Calculated properties

According to PET-OMat-S+D3(BJ) (machine-learned potential), B20 CoSi (space group P213) (+0.8% biaxial strain in the (111) plane) has a frequency of the lowest Γ-point optical mode (negative values denote imaginary frequencies) of 193.0 cm-1.
According to PBE+U, CdNiFe4O8 (space group R3m) has a cell volume per atom of 12 Å³ per atom.